At the ωB97X-D3(BJ) level, gaseous Bi(OtBu)3⁻ (doublet, anion of: tris(tert-butoxo)bismuth) shows a Hirshfeld charge on the Bi atom of 0.43 e, a least positive Hirshfeld charge on one tert-butoxo ligand of -0.52 e, a most positive Hirshfeld charge on one tert-butoxo ligand of -0.38 e, a Hirshfeld spin population on the Bi atom of 0.71, a lowest Hirshfeld spin population on one tert-butoxo ligand of 0.07 and a highest Hirshfeld spin population on one tert-butoxo ligand of 0.11.